Within SevenNet-0 (machine-learned potential), ordered Ga0.125Sc0.875N [Pmm2, #25] is found to have an enthalpy of formation of -1.51 eV atom⁻¹.